According to DFT (r2SCAN), Al4Ga2NP2As3 (Cm) has a density of 3.845 g/cm^3, an average nearest-neighbor distance ⟨dNN⟩ of 2.234 Å, a unit-cell edge length a of 14.15 Å, a cell length b of 3.839 Å, a c-axis lattice parameter of 9.058 Å and a β angle of the conventional unit cell of 105.9 degrees.
At the rVV10 level, cobalt monoboride (100) (Pnma) (5.1 Å thick film) shows a work function Φ of 4.6 eV.